Within r2SCAN ΔSCF on r2SCAN+rVV10 geometries, a surface Hf atom (bonded to 6 O, and to F of the adsorbate; 1.7 Å below the adsorbate-free surface's top heavy atom; one of 2 alike) beside reacted ClF3 (split into ClF2 (on Hf) and F (on Hf)) on hydroxylated m-HfO2(-111) with terminal and bridging OH coverages of 2.3 and 2.3 nm⁻² (adsorption density 0.76 nm⁻²) (remark: its lab check passed, but had no case like this; its calibration, in a metal, may not carry over; other products may be lower; less sure for a transition metal in a compound) is found to have a Hf 4f7/2 core-level binding energy (CLBE, from the surface's pre-adsorption vacuum level, aligned to one measured peak) of 21.50 eV.